With DFT-HSE06, we obtain for orthorhombic Au1 La1 O2 [Pnnm] (biaxial ε∥ = +1.5%, (010) plane) a longest distance from Au to its first shell of neighbours of 2.001 Å and a strain normal to the (010) plane of -0.996 %. With DFT-PBEsol, we obtain for tetragonal B3 In2 N5 [I-4m2] (P = 4 GPa) (remark: doubtful) a hole mass (harmonic mean over directions) of 0.417 m_e. Calculations on β-Zn2V2O7 [C2/m] (under +3.6% shear between [010] and [100]) with DFT-r2SCAN (remark: doubtful: the cells may differ in a second way, such as a distortion that only some of them made, so their differences needn't come from the stated change) yield a mean electron mass of 1.45 m_e. With DFT-r2SCAN, we obtain for tetragonal As1 Mg1 Na1 O4 [I-4] (remark: doubtful) a hole mass (harmonic mean over directions) of 5.910 m_e. With DFT-r2SCAN, we obtain for Ti3Pt [Cmcm] (on the lattice of Hf3Pt) a density of states within about 0.2 eV of the Fermi level of 1.446 states/eV per atom. With DFT-PBEsol, we obtain for rhombohedral Cd1 Hg3 S2 Se2 [R-3m] (in the Pb3CdS2Se2 lattice) a calculated band gap of 0.0 eV. Calculations on trigonal C4 Cr1 Si1 Ti2 [P3m1] (in the Ti2SiMoC4 lattice) with DFT-PBEsol yield a bulk modulus of 157 GPa. With vdW-DF2, we obtain for orthorhombic F5 Mn1 Na1 Rb1 [Pmmm] a net moment of 0.5 μB/atom. Calculations on orthorhombic In1 Ni1 Y1 [Pnma] with DFT (LDA) yield a density of states within about 0.4 eV of the Fermi level of 0.648 states/eV per atom. Calculations on Kr [Fm-3m] (at 3 GPa) with HSE06+BSE yield a binding energy of the lowest direct exciton of 1.065 eV, an energy of the lowest bright exciton of 7.874 eV and a refractive index at 589 nm with excitons of 1.661. Experimentally, Kr (solid, Fm-3m) at ambient pressure has an exciton binding energy of 1.5 eV (single crystal, n=1 Frenkel exciton) and a refractive index of 1.367 (at 589 nm, 67 K). Calculations on monoclinic C21H12OSe2 [P2/c] with DSH (remark: doubtful: the cells may differ in a second way, such as a distortion that only some of them made, so their differences needn't come from the stated change) yield a calculated smallest direct gap of 2.378 eV. Calculations on monoclinic Ba2 O8 Sn1 Ti2 [C2/m] with SevenNet-0 (machine-learned potential) (remark: without LO-TO splitting) yield a top optical phonon of 633 cm-1.